First-principles data

- In4Ga4P3As5 (Pm), Si_As (site 3 of 5), site fraction 1/10: DFT (r2SCAN) (remark: doubtful) energy of substitution 1.66 eV
- zirconium titanium nitride ZrTi2N3 (P-3m1), P_N (site 4 of 4), site fraction 1/24: r²SCAN+D3(BJ) (remark: doubtful: it includes the strain energy of another functional's geometry) energy of substitution 4.43 eV